Calculated properties

optB88-vdW on rev-vdW-DF2 geometries predicts that an ordered monolayer of the phosphonic acid C12H27O3P (R-PO(OH)2 → RPO3H* + ½ H2, R = dodecyl) on clean (100) facet of ZrN (3.18 molecules per nm², 1 per cell) (remark: this kind of calculation missed its lab check; such changes were mostly too negative; noisy by about 0.05 eV) has a ΔWF upon coating of 0.21 eV.
r²SCAN+rVV10 gives a vacuum-separated HfO₂ (011) slab containing 12 cation planes and constructed from the non-centrosymmetric orthorhombic structure (space group Pca2_1) (polar axis c, bare) (remark: not checked against measurements; it may have no barrier to the lower form; only metastable; the k-mesh can miss a band edge) an ionisation potential at the positive polar surface of 2.80 eV, a χ (P⁻ surface) of 5.26 eV and a computed band-gap energy (counting any surface states) of 1.06 eV.
r²SCAN+rVV10 + harmonic transition-state theory on rescaled r²SCAN geometries and vibrations predicts that diffusion of interstitial bromine in WC (space group P6̄m2) (at rest Br takes a site of C and pushes that atom out, in the slowest direction, along [001]) (remark: not checked against measurements; the small cell strains the interstitial, raising its energy; the small cell strains the saddle, raising its energy; one saddle of the network is mostly a move of host atoms, with an assumed prefactor; a lower path may have been missed; most of the impurity would be trapped at vacancies, so a measured diffusivity would be lower) has a log10 of the diffusion coefficient in m²/s at 100 °C of -95.0, a log10 of the diffusion coefficient in m²/s at 400 °C of -55.9, a log10 of the diffusion coefficient in m²/s at 800 °C of -37.8, an activation energy for diffusion from the Arrhenius slope at 400 °C of 6.50 eV and a log10 of the diffusion pre-exponential factor D_0 (m²/s) at 400 °C of -7.2.
LAK on r²SCAN geometries gives a Ga atom (neighbours O at 1.87, 1.90, 1.92, 1.95 and 2.09 Å; nearest metal Ga at 2.94 Å; 2.3 Å from the defect) at interstitial H (charge +1; as a hydroxyl; nearest metals Ga at 2.3 Å, Zn at 2.5 Å, Zn at 2.5 Å, Ga at 2.9 Å and Ga at 3.1 Å) in a-GaZnO (Ga:Zn = 2:1) (remark: such values missed their lab check; a learned potential made the glass) a ⁷¹Ga C_Q of 32.8 MHz and an EFG asymmetry parameter η of 0.43.
HSE06 gives a Si atom (bonded to 1 O at 1.65 Å, 2 N at 1.75 to 1.80 Å and 1 Si at 2.48 Å; 1.4 Å from the defect's centre; 3.8 Å into the amorphous Si4O5N2 from the interface) at an O vacancy (charge 0; 4.2 Å into the amorphous Si4O5N2 from the interface) in a stack of Si₄O₅N₂-covered Si(001) (remark: one small model of the interface) a silicon partial atomic charge (IAO scheme, ground state) of 1.23 e.
r²SCAN ΔSCF on r²SCAN+rVV10 geometries gives an O atom (bonded to Mo, and to 3 Mo of the surface) of intact adsorbed MoOCl4 on Mo(110) with one threefold-site O atom per two top-layer Mo atoms (2×1 periodicity) (coverage 0.89 per nm²) (remark: its lab check passed, but had no case like this; partly dissociated, with a bond stretched by over 18%; at best metastable, as a reacted form is lower) an O 1s core-level binding energy relative to E_F (calibrated against one experimental peak) of 530.66 eV.
r²SCAN gives the point defect Ca_Si in RhSi (space group Pnma) (remark: not checked against measurements) a Ca impurity formation energy, referenced to bulk Ca and bulk Si of 2.66 eV.
r²SCAN-D4/SMD//B3LYP-D4 gives the aqueous oxidation of the Si-Si bond of Si(OH)3-SiH2BH3⁻ (a cluster model of boron-doped silicon) by H2O2 (3 further explicit waters, etchant at 1 mol/L, one-step oxidation) (remark: this method missed its lab check; the change with temperature is unreliable; another saddle is lower in this method) a log10 of the Eyring rate constant per bond (s⁻¹) at 80 °C and 1 M etchant of 0.4.